Simulation summary

According to HSE06, the (11-20) surface of CoPdNi2 (R3m) (5.1 Å film) (remark: doubtful: the run may have ended in a false, metastable or unconverged electronic or spin state) has a WF of 4.3 eV.
At the r²SCAN level, a neutral C interstitial in Ni7Si (Fm-3m) (32-atom cell, Ni-rich) shows an E_f of 1.8 eV.
At the r2SCAN+SOC level, the (110) Au₈Ge surface (No. 139) (12.3 Å slab) (remark: doubtful: it includes the strain energy of another functional's geometry) shows a surface formation energy of 1.0 J m⁻².
At the r2SCAN+D3(BJ) level, Mo₃Re₂S₇Te₃ (No. 8) shows a unit-cell parameter a of 13.14 Å, a lattice parameter b of 3.219 Å, a cell parameter along the c axis of 15.05 Å, a D_calc of 6.945 g cm⁻³, an average nearest-neighbor distance of 2.437 Å and a lattice angle β of the conventional cell of 107.9 °.
At the r²SCAN level, a neutral La vacancy in Cs2LaLuS4 (P-3m1) (32-atom cell) shows a total spin magnetic moment of the cell of 3 μB and a largest atomic spin magnetic moment of 0.441 μB.
At the PBEsol level, the (001) surface of La3NiCu3 (C2/m) (14.5 Å film) shows a density of electronic states g(E) within roughly 0.2 eV on either side of the Fermi level of 0.823 states/eV per atom.
At the r²SCAN level, a neutral native Ga interstitial in AuGaSrZn₂ (No. 107) (25-atom supercell) shows a density of electronic states g(E) within roughly 0.4 eV on either side of the Fermi level of 0.351 states/eV per atom.
According to HSE06, the (100) BaNi₂SbSn surface (No. 129) (6.8 Å slab) has a density of electronic states g(E) within roughly 0.2 eV on either side of the Fermi level of 0.566 states/eV per atom.
According to PBEsol, a Ge-for-Si substitution in CaGaLaSi (No. 38) (1/7 substitution) has a density of electronic states g(E) within roughly 0.4 eV on either side of the Fermi level of 0.558 states/eV per atom.
At the optB88-vdW level, Li₂MgS₄Si (No. 121) shows a volume per atom of 20 A^3/atom.
According to r²SCAN, a neutral Sc-on-Sr antisite in CuScSeSrTe₂ (No. 63) (36-atom cell, μ_i = μ_i(pure element)) (remark: doubtful: it includes the strain energy of another functional's geometry) has an E_f of 2.2 eV.
According to PBEsol, ordered Sr₀.₈Ca₀.₂Te (No. 139) (remark: doubtful) has a CBM effective mass of 0.33 m_0.
According to MACE-MPA-0 (machine-learned potential), the (100) Ni₂P₂Yb surface (No. 139) (11.5 Å slab) has a surface formation energy of 1.4 J m⁻².
According to r2SCAN+D3(BJ), the (110) AuCa₄N₂Sn surface (No. 38) (5.7 Å slab) has a surface formation energy of 1.0 J m⁻².
According to GW (G0W0@PBEsol), AsBiCa₂Cd (No. 36) has a theoretical smallest direct gap of 0.643 eV.
At the WC level, HfTi2N3 (C2/m) shows a density of electronic states g(E) within roughly 0.4 eV on either side of the Fermi level of 0.386 states/eV per atom.
According to MS1, the (112̄0) CNTa₂ surface (No. 187) (5.9 Å slab) has a density of electronic states g(E) within roughly 0.2 eV on either side of the Fermi level of 0.577 states/eV per atom.
At the WC level, the (110) As₂Mo surface (No. 12) (12.1 Å slab) shows a density of electronic states g(E) within roughly 0.2 eV on either side of the Fermi level of 0.591 states/eV per atom.
At the DD-RSH-CAM level, a Cl-for-Br substitution in BrEuI (No. 62) (1/8 substitution) shows a theoretical largest gap near E_F of 4.375 eV, a theoretical HOMO-LUMO energy gap ΔE_HL of 4.375 eV, a total spin magnetic moment of the cell of 56 μB and a largest atomic spin magnetic moment of 7.001 μB.
According to LDA, CoVZr (No. 74) has a density of electronic states g(E) within roughly 0.4 eV on either side of the Fermi level of 1.155 states/eV per atom.
At the HISS level, the (10-11) surface of Zr6Mn7 (R-3m) (4.2 Å film) shows a density of electronic states g(E) within roughly 0.2 eV on either side of the Fermi level of 0.659 states/eV per atom.
At the rVV10 level, a freestanding sheet of PSe₄Y (No. 2) (1-layer-thick film) shows a CBM effective mass of 0.85 m_0.
At the vdW-DF-C09 level, a neutral N interstitial in Ti3InN (Cmmm) (30-atom cell, from the pure elements) (remark: doubtful: it includes the strain energy of another functional's geometry) shows an E_f of -2.3 eV.
At the r2SCAN+rVV10 level, the (100) Al₅CoCu₄ surface (No. 12) (20.0 Å slab) shows a density of electronic states g(E) within roughly 0.2 eV on either side of the Fermi level of 0.375 states/eV per atom.
At the HSE06 level, a neutral Cd vacancy in CdPb₂S₃ (No. 164) (24-atom supercell) shows a theoretical largest gap near E_F of 0.863 eV and a theoretical HOMO-LUMO energy gap ΔE_HL of 0.000 eV.
At the rev-vdW-DF2 level, a neutral K vacancy in CoH₆K₂Mg (No. 147) (30-atom supercell) shows a density of electronic states g(E) within roughly 0.4 eV on either side of the Fermi level of 0.234 states/eV per atom.
According to PBEsol, the (110) As₂InK₂Li surface (No. 64) (14.8 Å slab) has an IP of 3.7 eV.
At the r2SCAN+D3(BJ) level, Mo₃S₄Se₂TaTe₂ (No. 8) shows a volume per atom of 21 A^3/atom.
At the r2SCAN+rVV10 level, P substituting for As (3-fold site) in As3Se2 (R-3m) (1 in 21) shows a substitution energy E_sub of 0.2 eV.
According to r²SCAN, C₄Nb₂SiTa (No. 156) has a unit-cell parameter a of 3.295 Å and a cell parameter along the c axis of 11.23 Å.
According to PBEsol, an In-for-Al substitution (site 1 of 3) in Al₉Pd₁₃ (No. 164) (1/18 substitution) has a substitution energy E_sub of 0.8 eV.
At the r2SCAN+rVV10 level, a Pb-for-Ba substitution in BaO₆Sc₂Zr (No. 31) (1/4 substitution) (remark: doubtful: it includes the strain energy of another functional's geometry) shows a substitution energy E_sub of 4.0 eV.